First-principles data

AsSeCl in P3m1, at 1 GPa / HSE06+D3 / change in volume -4.302 %
Mg5ZnO6 in P4/mmm, at 6 GPa / DFT (r2SCAN) / change in volume -3.169 %
delta-Pd2Al3 in P-3m1, at 4.5 GPa / DFT (r2SCAN) / change in volume -2.934 %
nitrogen (N) in Immm, at 3 GPa / r2SCAN+D3(BJ) / change in volume -23.92 %
Sb2S2Se in R-3m, at 3 GPa / HSE06+D3 / change in volume -7.622 %
Sn4SSeTe2 in R-3m, at 1.5 GPa / DFT (r2SCAN) / change in volume -2.844 %
ordered Si0.5Ge0.5 in P3m1, at 1.5 GPa / hybrid DFT (HSE06) / change in volume -1.679 %
silicon tetrafluoride (SiF4) in I-43m, at 6 GPa / r2SCAN+D3(BJ) (remark: doubtful) / change in volume -20.94 %
ordered Cs1.5Rb0.5S in P-4m2, at 1.5 GPa / DFT (r2SCAN) / change in volume -7.678 %
magnesium selenide (MgSe) in P42/mnm, at 3 GPa / hybrid DFT (HSE06) / change in volume -6.032 %
Ba3Lu2O7 in I4/mmm, at 12 GPa / DFT (r2SCAN) / change in volume -8.918 %
Hf2ZrS3Se3 in P3m1, at 2 GPa / HSE06+D3 / change in volume -6.782 %